First-principles data

When C solute at the Mo(110)∥BLG coincidence-lattice interface (solute coverage of one atom per 1.12 nm², surface unit cells matched 16:22, relative rotation 6.2°, -0.1% and -2.6% strain on graphene) is calculated with r2SCAN+rVV10 (remark: not checked against measurements; an idealized interface, with no sites tried inside the graphene; may not be fully relaxed), the free-surface segregation energy from an interstitial site in bulk Mo (negative if bound) (solute on the graphene fracture surface) is 4.66 eV.